Simulation summary

Compound, Symmetry, System, Functional, Remark, Result
AlCrMo4N2, No. 187, -, DFT-PBEsol, -, mean density of states in a window of roughly ±0.2 eV centred on E_F 0.942 states/eV per atom
Nb3Ni2, No. 194, +3.38% [11-20]/[0001] shear strain, DFT-r2SCAN, -, mean density of states in a window of roughly ±0.2 eV centred on E_F 1.118 states/eV per atom; strain energy 4.320 meV per atom; shear component of the stress tensor 2.435 GPa
Eu2Co3RuSi4, C222, +1% uniaxial strain along [010], DFT-PBEsol, -, mean density of states in a window of roughly ±0.2 eV centred on E_F 1.166 states/eV per atom; spin polarization P close to the Fermi level 62.39 %; maximum atom-resolved spin moment 6.606 μB; strain energy 0.652 meV per atom; axial stress under uniaxial loading (tensile positive) 1.393 GPa
CuMo8, No. 139, +1% strain applied along the [110] axis, MS0, -, mean density of states in a window of roughly ±0.2 eV centred on E_F 0.728 states/eV per atom; strain energy 1.000 meV per atom; axial stress under uniaxial loading (tensile positive) 2.273 GPa
UAgAl, P63/mmc, -, DFT-HSE06, -, mean density of states in a window of roughly ±0.2 eV centred on E_F 0.334 states/eV per atom; spin polarization P close to the Fermi level -3.02 %; maximum atom-resolved spin moment 2.451 μB
As2Cu2Pb, No. 122, -, DFT-HSE06, -, mean density of states in a window of roughly ±0.2 eV centred on E_F 0.205 states/eV per atom
ZrNbGe2, P-6m2, at 5 GPa, DFT (LDA), -, mean density of states in a window of roughly ±0.2 eV centred on E_F 0.529 states/eV per atom; ⟨v_F⟩ 5.097 10⁵ m/s
VNi2Si, P21/m, -, DFT-r2SCAN, -, mean density of states in a window of roughly ±0.2 eV centred on E_F 0.623 states/eV per atom
GeSiC2, R3m, -, r2SCAN+rVV10, -, mean density of states in a window of roughly ±0.2 eV centred on E_F 0.161 states/eV per atom
Al6CuIr3, No. 156, under biaxial strain of -2% in the (0001) plane, DFT-PBEsol, -, mean density of states in a window of roughly ±0.2 eV centred on E_F 0.361 states/eV per atom; strain energy 11.79 meV per atom; average in-plane stress (tensile positive) -6.235 GPa
CoNiPd2Si4, No. 6, -, DFT-PBEsol, -, mean density of states in a window of roughly ±0.2 eV centred on E_F 0.262 states/eV per atom
AgAu2NiPd2, No. 156, constrained to the NiAgPd2In2 lattice, SCAN+rVV10, -, mean density of states in a window of roughly ±0.2 eV centred on E_F 0.839 states/eV per atom; spin polarization P close to the Fermi level -74.29 %; maximum atom-resolved spin moment 0.755 μB
Bi3Se4, No. 166, at p = 0.5 GPa, MS-B86bl, -, mean density of states in a window of roughly ±0.2 eV centred on E_F 0.389 states/eV per atom
CdCu2GeSe2Te2, No. 42, -1.6% strain applied along the [100] axis, BEEF-vdW, -, mean density of states in a window of roughly ±0.2 eV centred on E_F 0.082 states/eV per atom; strain energy 1.190 meV per atom; axial stress under uniaxial loading (tensile positive) -0.841 GPa
Ag3NbZn2, No. 123, constrained to the NbPd3Zn2 lattice, DFT-r2SCAN, -, mean density of states in a window of roughly ±0.2 eV centred on E_F 0.451 states/eV per atom
La4N4NiPd, No. 65, -, r2SCAN-L, -, mean density of states in a window of roughly ±0.2 eV centred on E_F 0.168 states/eV per atom
CdIr3La2Si4, No. 115, at p = 1.5 GPa, DFT (LDA), -, mean density of states in a window of roughly ±0.2 eV centred on E_F 0.618 states/eV per atom
AsCu3S3Se, No. 8, -2.25% biaxial (010) strain at constant perpendicular cell length, DFT (LDA), -, mean density of states in a window of roughly ±0.2 eV centred on E_F 0.120 states/eV per atom
BiGeScTe2Y3, No. 6, -, r2SCAN+SOC, -, mean density of states in a window of roughly ±0.2 eV centred on E_F 0.310 states/eV per atom
Mo2N (dimolybdenum nitride), No. 141, -, MS1, -, mean density of states in a window of roughly ±0.2 eV centred on E_F 0.659 states/eV per atom
Cu6Sn, No. 166, +2.25% biaxial (10-10) strain at constant perpendicular cell length, DFT-HSE06, -, mean density of states in a window of roughly ±0.2 eV centred on E_F 0.228 states/eV per atom
FePdPtTe6, No. 149, -, DFT-PBEsol, -, mean density of states in a window of roughly ±0.2 eV centred on E_F 0.616 states/eV per atom; spin polarization P close to the Fermi level -20.75 %; maximum atom-resolved spin moment 0.440 μB
Cu2MgY, No. 194, at p = 10 GPa, DFT-PBEsol, -, mean density of states in a window of roughly ±0.2 eV centred on E_F 0.713 states/eV per atom
Sc5PdIn4, P4/mmm, -, DFT-PBEsol, "doubtful: the average over energy may be far from the value at the Fermi level itself, and can even change the other way", mean density of states in a window of roughly ±0.2 eV centred on E_F 0.806 states/eV per atom